Calculations on gaseous [Sn(NH2)2]2 with PBE0-D3(BJ) yield a smallest Sn-N interatomic distance, central atom to ligand of 2.069 Å, a longest center-to-ligand Sn-N distance of 2.251 Å, a central Sn atomic charge from intrinsic atomic orbitals of 0.71 e, a net atomic charge of the central tin atom by Bader partitioning of 1.15 e and a spacing between the two central atoms of 3.486 Å. Calculations on gaseous Sn(NEtMe)3⁺ (singlet, cation of: tris(ethylmethylamido)tin) with ωB97X-D3(BJ) (remark: the ion is at best metastable) yield a shortest Sn–N bond length (central atom to ligand) of 1.940 Å, a longest centre–ligand distance r_max(Sn–N) of 1.947 Å, a narrowest N–Sn–N angle of 113 ° and a largest angle subtended at Sn by two N atoms of 133 °. With ωB97X-D3(BJ), we obtain for gaseous Sn(NEtMe)2⁺ (doublet, cation of: bis(ethylmethylamido)tin) a shortest Sn–N bond length (central atom to ligand) of 1.983 Å, a longest centre–ligand distance r_max(Sn–N) of 2.279 Å and a ∠N–Sn–N of 91 °. With PBE0-D3(BJ), we obtain for gaseous Sn(NH2)3(NMe2) a smallest Sn-N interatomic distance, central atom to ligand of 2.017 Å, a longest center-to-ligand Sn-N distance of 2.026 Å, a central Sn atomic charge from intrinsic atomic orbitals of 1.53 e and a net atomic charge of the central tin atom by Bader partitioning of 2.16 e.